DFT results

When NbCdGa2 (P4/mmm) (on the lattice of HfCdGa2) is calculated with LDA, the D(E) averaged from about 0.2 eV below to about 0.2 eV above E_F is 0.663 states/eV per atom and the mean carrier speed at the Fermi energy is 4.263 10⁵ m/s.
We ran PBEsol on At2 Cs2 Na2 O1 (I4/mmm) and found that its Voigt–Reuss–Hill shear modulus is 4.87 GPa, its Hill-averaged Young's modulus is 12.95 GPa, its stiffness matrix element C11 is 24.32 GPa, its stiffness matrix element C12 is 22.09 GPa and its stiffness matrix element C13 is 2.75 GPa.
We ran PET-OMAD-S (machine-learned potential) on Al1 Ir1 Mo4 Nb2 (Pm) and found that its Voigt–Reuss–Hill shear modulus is 105.1 GPa, its Hill-averaged Young's modulus is 272.4 GPa, its ν_H is 0.296, its polycrystalline longitudinal sound velocity is 5.871 km/s, its transverse sound velocity v_t of the polycrystalline aggregate is 3.160 km/s and its θ_D from the mean sound velocity is 420.7 K.
When O2 Sr1 Zn1 (R-3m) (-1% equibiaxial strain in (10-10)) is calculated with r2SCAN, the ε(0) is 6.4.
When Br1 I1 Pb1 (R-3m) (under an applied pressure of 3 GPa) is calculated with rVV10, the computed band gap E_g is 1.67 eV.
When Ag1 Co1 Sc2 (P4/mmm) (under an applied pressure of 6 GPa) is calculated with r2SCAN, the total magnetic moment per atom is 0.15 Bohr magnetons per atom.
We ran HSE06 on C1 In1 La2 Ni1 (P4/mmm) and found that its lowest zone-center optical phonon frequency (negative if imaginary) is 47.71 cm-1.
When C1 Si1 Zr3 (Pm-3m) is calculated with SevenNet-l3i5 (machine-learned potential), the formation energy per atom is -0.57 eV atom⁻¹.
We ran LDA on Mo2 Se2 Te4 W1 (P-6m2) (-4.5% equibiaxial strain in (0001)) and found that its volume per atom is 21.6 Å³ per atom.
We ran MACE-MPA-0 (machine-learned potential) on Ge1 Ni1 Sc1 (Pnma) and found that its formation energy per atom is -0.82 eV atom⁻¹.
We ran vdW-DF3-opt1 on LaRh2B2O (I4/mmm) (+1.5% shear strain between [110] and [001]) and found that its D(E) averaged from about 0.2 eV below to about 0.2 eV above E_F is 0.354 states/eV per atom, its strain energy is 0.819 meV per atom and its shear stress component is 1.395 GPa.
When Al4 In1 P4 Sb1 (I-4) is calculated with PBEsol, the stiffness matrix element C33 is 110.4 GPa, the stiffness matrix element C44 is 50.98 GPa, the highest Gamma-point phonon wavenumber of the calculated cell is 426.4 cm-1, the formation energy referenced to the I-4 phases of In5P4Sb and Al5P4Sb is 3.959 meV per atom, the ν_H is 0.278 and the Vickers hardness (empirical model) is 5.883 GPa.
We ran r2SCAN+D3(BJ) on Bi2OS2 (P4/nmm) (+2.25% shear strain between [001] and [100]) (remark: without LO-TO splitting) and found that its highest-frequency Γ mode without LO–TO splitting is 484 cm-1.
We ran r2SCAN on O6 Ra2 S1 Zn1 (Fm-3m) and found that its volume per atom is 12.8 Å³ per atom.
We ran LDA on Pd1 Rh2 Zn3 (P4/mmm) (+1% (100) biaxial strain, out-of-plane dimension fixed) and found that its D(E) averaged from about 0.2 eV below to about 0.2 eV above E_F is 0.442 states/eV per atom.
When Ag1 Ir1 La2 (R3m) is calculated with r2SCAN, the formation energy per atom is -0.55 eV atom⁻¹.
When Cl4 Cs2 O2 Ru1 (I4/mmm) is calculated with MACE-MPA-0 (machine-learned potential), the B_0 is 11 GPa.
We ran r2SCAN on Mo1 Ni1 Ru2 (P-6m2) (under an applied pressure of 4.5 GPa) and found that its ab-plane electron-phonon resistivity at 300 K is 24.32 μΩ·cm, its phonon contribution to the c-axis resistivity at 300 K is 33.26 μΩ·cm, its λ is 0.836 and its electron mean free path at 300 K is 2.488 nm.
We ran r2SCAN on Be1 S2 Se1 Te1 Zn3 (Pmm2) and found that its formation energy per atom is -0.82 eV atom⁻¹.
We ran HISS on Co1 Fe1 Ni2 (P4/mmm) (+1% equibiaxial strain in (001)) (remark: doubtful: it relaxed to a cell whose proportions differ from the given one's by over 8%) and found that its total magnetic moment per atom is 1.65 Bohr magnetons per atom.
We ran rVV10 on O2 Sc2 Se1 (P-3m1) (ε_[0001] = -1%, uniaxial) and found that its lowest zone-center optical phonon frequency (negative if imaginary) is 144.1 cm-1.
When HfSnO4 (I41/a) is calculated with r2SCAN+rVV10 (remark: doubtful: the cell and its end members may not have kept one structure), the formation energy referenced to the P42/nmc phases of HfO2 and SnO2 is -24.75 meV per atom.
When InBP2 (R3m) (-1.2% uniaxial strain along [1-100]) is calculated with r2SCAN (remark: doubtful: the gap is so narrow that the bands may be crossed or inverted), the computed minimum direct energy gap is 0.444 eV.
We ran PBEsol on Al7 As3 N1 P3 (R3m) and found that its θ_D from the mean sound velocity is 351.2 K.
We ran r2SCAN+rVV10 on Cl2 Mn1 O2 Sr2 (I4/mmm) and found that its largest local magnetic moment (spin contribution) is 4.215 μ_B.
When Al1 C2 Cs1 S6 (R-3) is calculated with r2SCAN (remark: doubtful), the conduction-band effective mass is 0.74 m0.
When W2Ru3Ir3 (Amm2) is calculated with LDA, the D(E) averaged from about 0.2 eV below to about 0.2 eV above E_F is 0.544 states/eV per atom.
We ran r2SCAN on Ge1 O8 Si3 (Cc) and found that its volume per atom is 11.9 Å³ per atom.
When Ag3 As1 Na3 Sb1 (R3m) is calculated with PET-OMat-S+D3(BJ) (machine-learned potential), the transverse sound velocity v_t of the polycrystalline aggregate is 1.493 km/s and the θ_D from the mean sound velocity is 174.7 K.
When C3 Nb1 Ta1 Ti1 (P-3m1) is calculated with MS-B86bl, the D(E) averaged from about 0.4 eV below to about 0.4 eV above E_F is 0.309 states/eV per atom.
We ran r2SCAN on Ir7 Rh1 (Fm-3m) and found that its unit cell dimension a is 7.677 Å, its mass density is 21.27 g cm⁻³ and its mean nearest-neighbor separation is 2.714 Å.
When AgZn2AlO4 (I-42m) is calculated with r2SCAN+rVV10, the volume per atom is 12.0 Å³ per atom.